Simulation summary

Compound & Case & Theory & Remark & Result \\
\hline
low-density a-InGaZnO$_4$ (ρ = 5.53 g/cm³) & O atom (bonded to 1 In and 2 Ga at 1.85 to 2.18 Å), quenched structure 4, no defects & HSE06 on r²SCAN geometries & such values missed their lab check; a learned potential made the glass & ¹⁷O QCC (C_Q) 5.40 MHz \\
amorphous In-Ga oxide (In:Ga = 2:1) & O atom (bonded to 2 In and 1 Ga at 1.89 to 2.16 Å), defect-free, quenched sample 2 & r2SCAN meta-GGA & such values missed their lab check; a learned potential made the glass & ¹⁷O QCC (C_Q) 4.95 MHz; quadrupolar asymmetry parameter η$_Q$ 0.25 \\
amorphous phase of In-Ga-Zn-O with 4:1:1 cation stoichiometry & O atom (neighbours Ga at 1.86 Å (which has 4 O), Zn at 2.03 Å (4 O), Zn at 2.07 Å (4 O), In at 2.30 Å (4 O); 2.62 Å from the defect) at an O vacancy (charge 0; the missing O was bonded to 1 In, 1 Ga and 2 Zn; nearest metals Ga at 1.6 Å, In at 1.7 Å, Zn at 2.4 Å, Zn at 2.5 Å and Zn at 3.5 Å) & HSE06 on r²SCAN geometries & such values missed their lab check; a learned potential made the glass & ¹⁷O QCC (C_Q) -3.28 MHz; quadrupolar asymmetry parameter η$_Q$ 0.62 \\
amorphous In-Ga-Zn oxide (In:Ga:Zn = 3:1:2) & O atom (bonded to 3 In and 1 Ga; 2.68 Å from the defect) at an O vacancy holding one H (charge +1; as H on metal; the missing O was bonded to 2 In, 1 Ga and 1 Zn; nearest metals Zn at 1.8 Å, In at 2.0 Å, In at 2.1 Å, Ga at 2.8 Å and Ga at 3.5 Å) & r2SCAN meta-GGA & such values missed their lab check; a learned potential made the glass & ¹⁷O QCC (C_Q) 3.62 MHz; quadrupolar asymmetry parameter η$_Q$ 0.62 \\